{"formula": "AlN(10-10) surface with one NH2 bonded to each topmost Al atom and one H to each topmost N atom", "case": "reaction N-AlH2(NMe3)* + NH3 → N-AlH(NH2)(NMe3)* + H2 (co-reactant's ligand exchange; following N-H* + AlH3(NMe3) → N-AlH2(NMe3)* + H2; the grafted Al is bonded to one N and two NH2 of the surface), 0.93 nm² cell", "xc": "HSE06-D3(BJ)//r²SCAN+rVV10", "remark": "not checked against measurements; other bonds change too", "overall reaction energy ΔE (isolated reactants → isolated products) [eV]": -0.60, "ΔE_des (gaseous product) [eV]": 0.10}